DFT results

When an O atom (bonded to 4 In at 2.10 to 2.22 Å) in amorphous In-Ga-Zn oxide (In:Ga:Zn = 3:1:2) (defect-free, quenched sample 1) is calculated with HSE06 on r2SCAN geometries (remark: such values missed their lab check; a learned potential made the glass), the NQCC C_Q for ¹⁷O is -1.91 MHz.
When an O atom (bonded to 3 In and 1 Zn; 3.16 Å from the defect) at an O vacancy holding one H (charge -1; as H on metal; the missing O was bonded to 4 Zn; nearest metals Zn at 1.5 Å, Zn at 1.7 Å, In at 2.1 Å, Zn at 2.7 Å and Zn at 3.3 Å) in a-In–Ga–Zn–O with cation ratio In:Ga:Zn = 1:1:4 is calculated with HSE06 on r2SCAN geometries (remark: such values missed their lab check; a learned potential made the glass; it may ionize in a larger cell; metals trap two of the electrons, and in HSE06 such forms are almost never as stable as charge +1), the NQCC C_Q for ¹⁷O is 2.62 MHz.
When an O atom (bonded to 1 In, 1 Ga and 1 Zn at 1.81 to 2.21 Å) in am-InGaZnO4 (quenched sample no. 4, free of defects) is calculated with r²SCAN (remark: such values missed their lab check; a learned potential made the glass), the NQCC C_Q for ¹⁷O is 4.48 MHz and the EFG tensor asymmetry is 0.43.
We ran HSE06 on r2SCAN geometries on an O atom (bonded to 1 In, 1 Ga and 2 Zn; 3.46 Å from the defect) at an O vacancy (charge +2; the missing O was bonded to 3 In and 1 Zn; nearest metals In at 2.2 Å, In at 2.6 Å, Zn at 2.7 Å, In at 2.7 Å and In at 3.3 Å) in a-In–Ga–Zn–O with cation ratio In:Ga:Zn = 2:1:1 (remark: such values missed their lab check; a learned potential made the glass; includes a lasting rearrangement of the glass) and found that its NQCC C_Q for ¹⁷O is 3.92 MHz.
We ran HSE06 on r2SCAN geometries on an O atom (bonded to 3 In; 3.87 Å from the defect) at interstitial H (charge +1; as a hydroxyl; nearest metals Ga at 2.3 Å, Zn at 2.4 Å, Ga at 2.7 Å, Zn at 2.9 Å and Ga at 3.6 Å) in a-In–Ga–Zn–O with cation ratio In:Ga:Zn = 1:1:2 (remark: such values missed their lab check; a learned potential made the glass) and found that its NQCC C_Q for ¹⁷O is 5.42 MHz.
We ran HSE06 on r2SCAN geometries on an O atom (bonded to 3 In and 1 Ga; 3.37 Å from the defect) at an O vacancy (charge +2; the missing O was bonded to 2 In and 2 Zn; nearest metals Zn at 2.2 Å, In at 2.4 Å, In at 2.5 Å, Zn at 2.7 Å and Ga at 3.4 Å) in a-In–Ga–Zn–O with cation ratio In:Ga:Zn = 3:1:1 (remark: such values missed their lab check; a learned potential made the glass) and found that its NQCC C_Q for ¹⁷O is -3.13 MHz.
When an O atom (bonded to 3 In and 1 Zn; 2.62 Å from the defect) at an O vacancy holding one H (charge -1; as H on metal; the missing O was bonded to 3 In and 1 Zn; nearest metals In at 1.7 Å, Zn at 2.1 Å, In at 2.5 Å, In at 2.6 Å and In at 3.4 Å) in a-In–Ga–Zn–O with cation ratio In:Ga:Zn = 5:1:3 is calculated with HSE06 on r2SCAN geometries (remark: such values missed their lab check; a learned potential made the glass; it may ionize in a larger cell; metals trap two of the electrons, and in HSE06 such forms are almost never as stable as charge +1), the NQCC C_Q for ¹⁷O is 2.19 MHz.
When an O atom (bonded to 3 Ga at 1.83 to 1.87 Å) in amorphous In-Ga-Zn oxide (In:Ga:Zn = 2:3:1) (defect-free, quenched sample 2) is calculated with r²SCAN (remark: such values missed their lab check; a learned potential made the glass), the NQCC C_Q for ¹⁷O is 6.42 MHz and the EFG tensor asymmetry is 0.36.
When an O atom (bonded to 1 In and 3 Zn at 1.89 to 2.15 Å) in amorphous ternary oxide containing indium and zinc in a mole ratio of 1 to 3 (quenched sample no. 4, free of defects) is calculated with r2SCAN with semicore states (remark: such values missed their lab check; a learned potential made the glass), the NQCC C_Q for ¹⁷O is -1.65 MHz.
We ran LAK on r2SCAN geometries on an O atom (bonded to 2 In and 2 Zn at 1.94 to 2.14 Å) in amorphous ternary oxide containing indium and zinc in a mole ratio of 2 to 1 (quenched sample no. 1, free of defects) (remark: such values missed their lab check; a learned potential made the glass; the sign means little, as η is near 1) and found that its NQCC C_Q for ¹⁷O is 2.15 MHz.
We ran r²SCAN on an O atom (bonded to 1 In, 1 Ga and 1 Zn at 1.81 to 2.07 Å) in a-In–Ga–Zn–O with cation ratio In:Ga:Zn = 2:2:1 (quenched sample no. 4, free of defects) (remark: such values missed their lab check; a learned potential made the glass) and found that its NQCC C_Q for ¹⁷O is -4.94 MHz and its EFG tensor asymmetry is 0.69.
We ran r²SCAN on an O atom (bonded to 2 Ga and 1 Zn; 3.54 Å from the defect) at interstitial H (charge -1; as a hydroxyl; nearest metals Ga at 2.4 Å, Zn at 2.5 Å, Zn at 2.5 Å, Zn at 2.7 Å and Ga at 2.7 Å) in a-In–Ga–Zn–O with cation ratio In:Ga:Zn = 1:3:2 (remark: such values missed their lab check; a learned potential made the glass; metals trap two of the electrons, and in HSE06 such forms are almost never as stable as charge +1; includes a lasting rearrangement of the glass) and found that its NQCC C_Q for ¹⁷O is 4.60 MHz and its EFG tensor asymmetry is 0.52.
We ran HSE06 on r2SCAN geometries on an O atom (bonded to 2 In and 1 Ga; 2.23 Å from the defect) at interstitial H (charge +1; as a hydroxyl; nearest metals Ga at 2.5 Å, Ga at 2.6 Å, In at 2.7 Å, In at 3.0 Å and In at 3.0 Å) in amorphous ternary oxide containing indium and gallium in a mole ratio of 1 to 1 (remark: such values missed their lab check; a learned potential made the glass) and found that its NQCC C_Q for ¹⁷O is 5.70 MHz.
When an O atom (bonded to 3 In and 1 Ga; to 2 In and 1 Ga without the defect; 2.74 Å from the defect) at an O vacancy holding one H (charge -1; as H on metal; the missing O was bonded to 2 In and 1 Ga; nearest metals Ga at 1.6 Å, In at 1.9 Å, In at 2.3 Å, In at 3.2 Å and Zn at 3.3 Å) in amorphous In-Ga-Zn oxide (In:Ga:Zn = 1:2:1) is calculated with r²SCAN (remark: such values missed their lab check; a learned potential made the glass; metals trap two of the electrons, and in HSE06 such forms are almost never as stable as charge +1), the NQCC C_Q for ¹⁷O is 2.41 MHz and the EFG tensor asymmetry is 0.46.
When an O atom (bonded to 2 Ga and 1 Zn; 3.64 Å from the defect) at an O vacancy (charge 0; the missing O was bonded to 2 Ga and 1 Zn; nearest metals Ga at 1.6 Å, Ga at 1.8 Å, Zn at 2.5 Å, Ga at 3.0 Å and Ga at 3.3 Å) in amorphous ternary oxide containing gallium and zinc in a mole ratio of 5 to 1 is calculated with HSE06 on r2SCAN geometries (remark: such values missed their lab check; a learned potential made the glass), the NQCC C_Q for ¹⁷O is 5.67 MHz.
When an O atom (bonded to 1 In and 3 Zn at 1.91 to 2.25 Å) in amorphous ternary oxide containing indium and zinc in a mole ratio of 1 to 1 (quenched sample no. 2, free of defects) is calculated with LAK on r2SCAN geometries (remark: such values missed their lab check; a learned potential made the glass; the sign means little, as η is near 1), the NQCC C_Q for ¹⁷O is -1.06 MHz.
We ran HSE06 on r2SCAN geometries on an O atom (bonded to 3 In and 1 Zn; 3.35 Å from the defect) at an O vacancy holding two H (charge +2; as one H on metal and a hydroxyl; the missing O was bonded to 3 In; nearest metals In at 2.1 Å, In at 2.5 Å, Zn at 2.8 Å, In at 2.9 Å and Zn at 3.4 Å) in a-In–Ga–Zn–O with cation ratio In:Ga:Zn = 4:2:3 (remark: such values missed their lab check; a learned potential made the glass) and found that its NQCC C_Q for ¹⁷O is 3.29 MHz.
We ran LAK on r2SCAN geometries on an O atom (bonded to 1 In and 2 Ga at 1.86 to 2.09 Å) in a-In–Ga–Zn–O with cation ratio In:Ga:Zn = 1:4:1 (quenched sample no. 2, free of defects) (remark: such values missed their lab check; a learned potential made the glass) and found that its NQCC C_Q for ¹⁷O is 4.86 MHz.
We ran LAK on r2SCAN geometries on an O atom (bonded to 2 In and 1 Zn; to 3 In and 1 Zn without the defect; 1.48 Å from the defect) at interstitial H (charge -1; as a hydroxyl; nearest metals In at 2.4 Å, Zn at 2.6 Å, In at 2.8 Å, In at 2.8 Å and In at 3.1 Å) in amorphous In-Ga-Zn oxide (In:Ga:Zn = 4:1:1) (remark: such values missed their lab check; a learned potential made the glass; metals trap two of the electrons, and in HSE06 such forms are almost never as stable as charge +1; includes a lasting rearrangement of the glass) and found that its NQCC C_Q for ¹⁷O is 2.45 MHz.
We ran LAK on r2SCAN geometries on an O atom (bonded to 4 In; 3.00 Å from the defect) at interstitial H (charge +1; as a hydroxyl; nearest metals In at 2.5 Å, In at 2.7 Å, In at 2.7 Å, Ga at 2.8 Å and Ga at 2.9 Å) in amorphous In-Ga oxide (In:Ga = 3:1) (remark: such values missed their lab check; a learned potential made the glass; includes a lasting rearrangement of the glass; the sign means little, as η is near 1) and found that its NQCC C_Q for ¹⁷O is 2.93 MHz.
We ran r²SCAN on an O atom (bonded to 1 Ga and 3 Zn at 1.87 to 2.08 Å) in amorphous Ga-Zn oxide (Ga:Zn = 1:5) (defect-free, quenched sample 1) (remark: such values missed their lab check; a learned potential made the glass) and found that its NQCC C_Q for ¹⁷O is -3.05 MHz and its EFG tensor asymmetry is 0.45.
We ran r²SCAN on an O atom (bonded to 3 In; 3.46 Å from the defect) at an O vacancy holding two H (charge 0; as two H on metals; the missing O was bonded to 4 In; nearest metals In at 2.0 Å, In at 2.1 Å, In at 2.9 Å, In at 3.2 Å and In at 3.6 Å) in am-In2O3 (remark: such values missed their lab check; a learned potential made the glass; the structure isn't a minimum in HSE06) and found that its NQCC C_Q for ¹⁷O is 4.31 MHz and its EFG tensor asymmetry is 0.34.
When an O atom (bonded to 1 In, 1 Ga and 1 Zn; 2.71 Å from the defect) at an O vacancy holding two H (charge +2; as one H on metal and a hydroxyl; the missing O was bonded to 2 In, 1 Ga and 1 Zn; nearest metals Zn at 1.9 Å, In at 2.2 Å, Ga at 2.4 Å, In at 2.6 Å and Zn at 3.2 Å) in amorphous In-Ga-Zn oxide (In:Ga:Zn = 2:1:2) is calculated with LAK on r2SCAN geometries (remark: such values missed their lab check; a learned potential made the glass), the NQCC C_Q for ¹⁷O is 3.91 MHz.
We ran HSE06 on r2SCAN geometries on an O atom (bonded to 2 In and 2 Zn; 2.37 Å from the defect) at an O vacancy holding one H (charge -1; as H on metal; the missing O was bonded to 4 In; nearest metals In at 2.2 Å, In at 2.4 Å, In at 2.5 Å, In at 2.6 Å and In at 2.6 Å) in a-In–Ga–Zn–O with cation ratio In:Ga:Zn = 10:1:1 (remark: such values missed their lab check; a learned potential made the glass; it may ionize in a larger cell; metals trap two of the electrons, and in HSE06 such forms are almost never as stable as charge +1) and found that its NQCC C_Q for ¹⁷O is 2.48 MHz.